Computed values

crystal, space group, case, measured, method, remark, calculated bandgap energy [eV]
AlCrF₆, "Fm-3m, #225", -, -, PBEsol+DMFT, -, 5.21
NpPd₂Si₂, "I4/mmm, #139", -, -, r²SCAN, -, 0.00
Cu₃W, "Pmmn, #59", lattice fixed to that of WNi₃, -, HSE03, -, 0.00
GeSeTe, -, "2D sheet, -0.5% equibiaxial in-plane strain", -, HSE06, -, 0.00
CoFe₂Ni₃Pt₂, "Pmmm, #47", P = 4 GPa, -, PBEsol, -, 0.00
Ta2VO6, P42/mnm, "+3% biaxial strain in the (001) plane, other dimensions held", -, r2SCANh, not the ground state, 1.26
As₄BeSi₂Sn, "I-4, #82", -, -, HSE06, -, 0.00
Co₂FeGa₃, "P4/mmm, #123", "+3% biaxial strain in (001), no Poisson relaxation", -, PBEsol, -, 0.00
hexagonal niobium diboride, -, +2.4% equibiaxial strain in (10-10), "unstrained NbB2 (AlB2 type, P6/mmm): band gap = 0 eV (a metal, no gap)", SG4, -, 0.00
C₄H₉N₇, "P2₁/m, #11", P = 8 GPa, -, r2SCAN+D3(BJ), -, 4.57
Au₅Ir₄Ni, "P4/mmm, #123", -, -, PBEsol, -, 0.00
Si5Ge4Sn, Imm2, "+2.4% uniaxial strain along [001], other dimensions held", -, HSE06, -, 0.77
GeNi₂Si, "P4/nmm, #129", +1.5% equibiaxial strain in (001), -, TASK, -, 0.00
Al₂O₇W₂, "C2/m, #12", lattice fixed to that of Al₂Hf₂O₇, -, SCAN, -, 0.00
GaLiRhZn, "Pm, #6", "+2.25% [001] uniaxial strain, lateral dimensions fixed", -, MVS, -, 0.00
C₂V₂Zr, "Immm, #71", -, -, MS-B86bl, -, 0.00
Co₃Cu, "P-6m2, #187", +0.8% equibiaxial strain in (0001), -, rSCAN, -, 0.00
Sr3As2, Immm, -, -, HISS, -, 0.79
Fe2InN, P63/mmc, -, -, HSE06, -, 0.00
strontium lanthanum gallate (SrLaGaO₄), "I4mm, #107", -, -, evGW0@r2SCAN, -, 5.47
C₄H₅AsO₄S, "P-1, #2", -, -, GW (G₀W₀@r2SCAN), -, 4.87
Mn₃Sn, "Pm-3m, #221", -, "Mn3Sn (P63/mmc): band gap = 0 eV (a metal, no gap)", r2SCAN+SOC, not the ground state, 0.00
C₁₄H₁₀Cl₄FeO₂S₇, "P-1, #2", -, -, HSE06+D3(BJ), -, 0.67
Cr₁₀ReW, "P-1, #2", +3% equibiaxial strain in (001), -, PBEsol, -, 0.00
TiTa5Ge3, R3, "+1.6% biaxial strain in the (0001) plane, other dimensions held", -, HSE06, -, 0.00
indium β-alumina (Al₁₁InO₁₇), -, +1% equibiaxial strain in (10-10), -, HSE06, -, 4.77
AlCo₄GaTi₂, "I-4m2, #119", -, -, r²SCAN, doubtful, 0.00
Al₃S₄, "C2/m, #12", -, -, HISS, -, 0.00
Au₃MgMn, "P2₁/m, #11", lattice fixed to that of MnAu₃Al, -, PBEsol+DMFT, -, 0.00
WSBr4, P-1, at 0.5 GPa, -, HSE06+D3, -, 2.21
As5SbS4Te5, P3m1, -, -, GAM, -, 0.00
Ta2HfSiC4, P3m1, on the lattice of Ta2TiSiC4, -, TM, -, 0.00